Computed values

## Zr3Pt5 [P4/mmm], Ta substituting for Zr (14-fold site), 1 in 12
SevenNet-0 (machine-learned potential) results
energy of substitution: 0.80 eV

## Zr3V2C5 [#166], neutral missing C atom (next to 6 V), 40-atom cell, from the pure elements
mBEEF results
remark: doubtful: it includes the strain energy of another functional's geometry
defect formation enthalpy ΔHf: -0.39 eV

## YNiP2(100) [#119], 7.5 Å film
LDA results
remark: doubtful: it includes the strain energy of another functional's geometry
surface energy σ: 1.86 J m-2

## LaNiCu2(001) [#2], 18.0 Å film
SG4 results
workfunction: 3.75 eV

## HfMn2P2 [I4/mmm], (100) surface, 3.8 Å film
LDA results
surface energy σ: 2.41 J m-2

## Ag2In(010) [#62], 4.2 Å film
MS1 results
theoretical band gap: 0.00 eV

## titanium monosulfide [#187], Al incorporated on the Ti sublattice, 1 in 18
SCAN+rVV10 results
density of electronic states g(E) within roughly 0.4 eV on either side of the Fermi level: 0.321 states/eV per atom

## In9GaSnPb [#25]
PBEsol results
remark: doubtful: the k-mesh, or the interpolation on it, may be too coarse
density of electronic states g(E) within roughly 0.4 eV on either side of the Fermi level: 0.408 states/eV per atom

## FeHgO(100) [#12], 4.3 Å film
PBEsol results
magnetic moment per atom: 1.00 μB/atom

## FeNi2, thin (001)-oriented layer, about 9 Å thick, with Pt for the outermost Fe
r2SCAN results
workfunction: 5.07 eV

## δ-Pd2Al3 [P-3m1], Si substituting for Pd, 1 in 18
BLYP results
density of electronic states g(E) within roughly 0.4 eV on either side of the Fermi level: 0.219 states/eV per atom

## NiSbAs [Pmn21], (100) surface, 9.3 Å film
MACE-MPA-0 (machine-learned potential) results
surface energy σ: 0.88 J m-2